HfZrTi$_{2}$O$_{8}$ (space group Pmm2), nitrogen-for-oxygen substitution (NO) (site 4 of 8), 1 in 16
functional: PBE
lattice constant a: 3.898 Å
lattice constant b: 3.963 Å
lattice constant c: 10.24 Å
mean distance from the doped site to its 3 nearest neighbours: 2.152 Å
change in volume per atom: 0.967 %